At the r2SCAN+rVV10 level, the reaction Al-O + H2 → Al-H + H-O of one molecule with one Al-O bond in a-Al3O3N (one representative 1.76 Å bond, attacked Al coordinated by 2 O and 2 N, leaving O by 3 Al at 93° and 137° to that bond) (remark: a learned potential made the glass) shows a calculated band gap E_g at Γ of the pristine host (no molecule present) of 3.76 eV and a calculated E_g (supercell, Γ, pre-reaction complex) of 3.86 eV.
According to LAK on r2SCAN geometries, an O atom (bonded to 2 In and 2 Ga; 2.99 Å from the defect) at interstitial H (charge +1; as a hydroxyl; nearest metals Ga at 2.5 Å, In at 2.7 Å, In at 2.7 Å, Ga at 2.8 Å and In at 3.1 Å) in amorphous InGaO_x (In/Ga = 1/1) (remark: such values missed their lab check; a learned potential made the glass; the sign means little, as η is near 1) has an electric quadrupole coupling constant C_Q of the O-17 nucleus of -2.58 MHz.
According to HSE06 on r2SCAN geometries, an In atom (bonded to 6 O; 3.08 Å from the defect) at an O vacancy holding two H (charge 0; as two H on metals; the missing O was bonded to 4 In; nearest metals In at 2.0 Å, In at 2.2 Å, In at 2.3 Å, In at 2.4 Å and In at 3.3 Å) in amorphous In2O3 (remark: such values missed their lab check, which had only other elements; a learned potential made the glass) has a quadrupole coupling constant C_Q of ¹¹⁵In of -132 MHz.
At the r2SCAN on PBEsol geometries level, the Pt vacancy at the 1/2⟨110⟩ 60° dislocation in Pt [Fm-3m] (Burgers vector 1/2⟨110⟩, line along ⟨110⟩, glide plane (111), one defect per 8.3 Å of line) (remark: this method missed its lab check in other metals) shows a defect–dislocation binding energy, positive for attraction of 0.08 eV.
At the PBEsol on HSE06 geometries level, a Si vacancy (charge 0; 0.4 Å into the Si from the interface; nearest its centre are O at 2.0 Å, Si at 2.1 Å and Si at 2.2 Å) in a stack of HfO2/Si(001) interface (remark: atoms' shifts narrowly missed their lab check; one small model of the interface) shows an initial-state contribution to the defect-induced Si 2p binding-energy shift of an atom 3.5 Å from the defect's center of -0.10 eV, an initial-state Si 2p core-level shift (CLS) in binding energy due to the defect for a single atom at 3.7 Å from its centre (lower in value of 2 inequivalent sites there) of -0.05 eV, a defect-induced Si 2p core-level binding energy shift (initial-state approximation, single atom at 3.7 Å from the defect centre, higher-valued of 2 groups there) of 0.26 eV, an initial-state contribution to the defect-induced Hf 4f binding-energy shift of an atom 3.7 Å from the defect's center of 0.41 eV, an initial-state contribution to the defect-induced O 1s binding-energy shift of an atom 3.8 Å from the defect's center of 0.04 eV and a defect-induced Si 2p BE shift without final-state effects (mean of 2 atoms 3.9 Å from the defect center, lower signed value of the 2 site types there) of -0.01 eV.
At the LAK on r2SCAN geometries level, an O atom (bonded to 3 In and 1 Zn; 3.04 Å from the defect) at interstitial H (charge -1; as H on metal; nearest metals Zn at 1.8 Å, In at 1.8 Å, Zn at 3.2 Å, Ga at 3.4 Å and Ga at 3.7 Å) in amorphous In-Ga-Zn-O (In:Ga:Zn = 4:1:1) (remark: such values missed their lab check; a learned potential made the glass; usually not the lowest form at this charge; includes a lasting rearrangement of the glass) shows an electric quadrupole coupling constant C_Q of the O-17 nucleus of -3.43 MHz.
At the DD-r2SCAN level, C incorporated on the Al sublattice in wurtzite AlN [No. 186] (net spin moment: 1 μB for charge -2, 0 μB for charge -3, metastable defect configuration for charge -2) (remark: one charge is never the lowest (negative U); such values missed their lab check) shows a PL FWHM (0 K, hole capture, initial charge -3) of 0.62 eV.
According to r2SCAN+rVV10 on rev-vdW-DF2 geometries, an ordered monolayer of the carboxylic acid C7HF5O2 (R-COOH → RCOO* + ½ H2, R = pentafluorophenyl) on clean rhodium (111) surface (remark: not checked against measurements; a small difference, which magnifies errors) has a grafting energy per additional molecule between grafting densities of 2.68 and 3.22 nm⁻² (negative = favourable) of -2.2 eV and a grafting energy per additional molecule between grafting densities of 3.22 and 4.02 nm⁻² (negative = favourable) of -2.2 eV.
According to a collision-limit estimate on r2SCAN-D4//PBE0-D3(BJ), the gas-phase reaction Rh(C5Me5)(chd) → Rh(chd) + C5Me5 (chd: 1,3-cyclohexadiene) (remark: not checked against measurements; a structure keeps a stray imaginary mode) has a log10 of an upper bound on the high-pressure rate constant in s⁻¹ at 200 °C of -26.2, a log10 of an upper bound on the high-pressure rate constant in s⁻¹ at 300 °C of -18.0 and a log10 of an upper bound on the high-pressure rate constant in s⁻¹ at 400 °C of -12.2.
At the RPBE on rescaled rev-vdW-DF2 geometries level, Zr_Nb in NbSi2(10-12) (Si-terminated, site depth 1.2 Å) (remark: the same calculation in rev-vdW-DF2 missed its lab check on pure metals) shows a ΔE_sub (Zr from Zr(s), Nb to Nb(s)) of -0.22 eV and an energy change on moving the impurity to this site from an equivalent site 4.1 Å below the surface of -0.45 eV.
At the r2SCAN on r2SCAN+rVV10 geometries level, an isolated slab with 2 metal-atom layers built from bulk P42/nmc HfO2 in the (001) orientation (indices for (a, b, c) = (3.6, 3.6, 5.2) Å, 2 H2O(ads) per 25 Å² on each side) (remark: the same calculation in r2SCAN+rVV10 missed its lab check; it may have no barrier to the lower form; the bare film was held to its symmetry; only metastable) shows a ΔE per adsorbed H2O with respect to the clean film (negative when adsorption is favored) of -1.098 eV.
According to r2SCAN molecular dynamics, the recoil ejection of AlF from the surface of OH-bearing amorphous Al2O3 in reconstructed form, with HF added at 3.6 per nm² (collective outward surface-normal recoil of 24.94 eV on AlF with its co-shared ligands, 5 Al-O and 1 F-Al substrate bonds, Al 3.63 Å below the highest atom, 1.11 nm² cell, 0 K, one trajectory, ejecta = kicked atoms and ligands that came along, less those that separated) (remark: a learned potential made the glass) has a Δz(t = 5.34 fs) of the outgoing fragment of 0.54 Å, a Δz(t = 11.06 fs) of the outgoing fragment of 1.06 Å, a Δz(t = 17.29 fs) of the outgoing fragment of 1.58 Å, a Δz(t = 24.1 fs) of the outgoing fragment of 2.08 Å, a Δz(t = 31.44 fs) of the outgoing fragment of 2.55 Å and a Δz(t = 40.92 fs) of the outgoing fragment of 3.07 Å.